Simulation summary

Y3Fe2Ir4 (P-1) by r2SCAN meta-GGA -> volume 17.4 Å³ per atom
ScTi2Pd8 (C2/m) by r2SCAN meta-GGA -> energy of formation -0.67 eV per atom
HfP2S8 (C2/m) by r2SCAN+rVV10 -> hole mass (at 7° from the normal to the bc plane) 0.71 m_e, hole mass (along b) 1.5 m_e, hole mass (at 7° from c) 12 m_e
Ba2PdZn4Si3 (P-4m2) by r2SCAN meta-GGA -> field gradient Vzz (Ba) -3.20 ×10²¹ V/m², field gradient's asymmetry (Ba) 0.56, quadrupole coupling size (Ba) 18.3 MHz, highest NQR line (Ba) 9.59 MHz, field gradient Vzz (Pd) 11.4 ×10²¹ V/m², field gradient's asymmetry (Pd) 0.00
C11H14N2O4 (P-1) by r2SCAN+rVV10 -> electron density of states mass 18 m_e, effective density of conduction states at 300 K 1.9e+21 per cm³, distance to the next conduction band 0.01 eV, hole mass 9.5 m_e, hole density of states mass 9.1 m_e, effective density of valence states at 300 K 6.9e+20 per cm³
Y2MgRu3 (P6_3/mmc) by r2SCAN meta-GGA -> resistivity times mean free path along worst axis 20.9 ×10⁻¹⁶ Ω m², spin polarisation of current -7 %
K3PuNb2O9 (P-3m1) by r2SCAN+U -> sizes of spin moments (with spin-orbit coupling, Pu) 2.53 μB
K5PuF9 (Cmc2_1) by r2SCAN+U -> volume 17.1 Å³ per atom
Rh2AsTe (P4mm) by r2SCAN+rVV10 -> mean Bader charge (Rh) -0.20 e, mean Bader charge (As) 0.12 e, mean Bader charge (Te) 0.28 e
SmAuGe (P6_3mc) by r2SCAN meta-GGA -> interband ε2 (3 eV) 11, interband ε2 (5 eV) 9.7
NbW3S8 (Pmm2) by r2SCAN+rVV10 -> resistivity times mean free path along worst axis 217 ×10⁻¹⁶ Ω m²
Ni5Pt2 (C2/c) by HSE06 hybrid DFT -> theoretical band gap 0.00 eV
Nb3Rh3Pd2 (Immm) by r2SCAN meta-GGA -> elastic constant (C44) 102 GPa, elastic constant (C55) 109 GPa, elastic constant (C66) 119 GPa
Nb4MnRu5 (C2/m) by r2SCAN meta-GGA -> energy of formation -0.21 eV per atom
VSn2 (I4/mcm) by r2SCAN with spin–orbit coupling -> orbital moments (spins along c, V) -0.040 μB, orbital moments (spins along a, V) -0.031 μB
La2Bi4O9 (P-3c1) by r2SCAN shifted to the HSE06 gap -> refractive index at long wavelengths 2.31, electronic permittivity 5.36, refractive index at 589 nm 2.41, birefringence at long wavelengths 0.042, birefringence at 589 nm 0.052, Abbe number 19